Compound & System & Method & Remark & Result \\
\hline
a free-standing (110) film of 6 cation layers cut from tetragonal (P42/nmc) Hf0.5Zr0.5O2 & indexed on a 3.6 × 3.6 × 5.2 Å cell, Hf and Zr in alternate planes, with 2 HCl taken up on each face per 26 Å² cell & HSE06 on r2SCAN+rVV10 geometries & not checked against measurements; it may have no barrier to the lower form; sensitive to the arrangement of H; only metastable & magnitude of the difference between its faces' vacuum levels 0.01 eV; change in ionisation energy from the bare film (from the bulk band edge, mean of both faces) 0.73 eV \\
freestanding HfO2 membrane with (100) faces and 6 cation layers, derived from the monoclinic P21/c polymorph & 2 H2O adsorbed on each surface per 27 Å² cell & r2SCAN on r2SCAN+rVV10 geometries & not checked against measurements; sensitive to the arrangement of H & magnitude of the difference between its faces' vacuum levels 0.00 eV \\
freestanding ZrO2 membrane with (110) faces and 8 cation layers, derived from the monoclinic P21/c polymorph & 3 HCl adsorbed on each surface per 39 Å² cell & r2SCAN on r2SCAN+rVV10 geometries & not checked against measurements; sensitive to the arrangement of H & magnitude of the difference between its faces' vacuum levels 0.00 eV \\
unsupported (100) thin film of I41/amd anatase TiO2 with a thickness of 8 metal-atom layers & 2×1 in-plane cell, uptake of 7 HF per face per 72 Å² & r2SCAN+rVV10 & not checked against measurements; some molecules are loosely bound and turn easily; sensitive to the arrangement of H & magnitude of the difference between its faces' vacuum levels 0.00 eV; change in ionisation energy from the bare film (from the bulk band edge, mean of both faces) 1.06 eV \\
isolated slab of 6 cation layers cleaved from bulk α-Al2O3 (corundum, R-3c) along the (11-20) plane & top and bottom surfaces each with 5 H2O added per 36 Å², Miller indices of the 4.8 × 4.8 × 13.0 Å cell & PBEsol on r2SCAN+rVV10 geometries & not checked against measurements; some molecules are loosely bound and turn easily; sensitive to the arrangement of H & magnitude of the difference between its faces' vacuum levels 0.00 eV \\
freestanding MgO thin film with (100) surfaces and 8 cation layers derived from the Fm-3m rocksalt structure & 2×2 in-plane cell, uptake of 1 NH3 per face per 35 Å² & LDA on r2SCAN+rVV10 geometries & not checked against measurements; sensitive to the arrangement of H & magnitude of the difference between its faces' vacuum levels 0.00 eV \\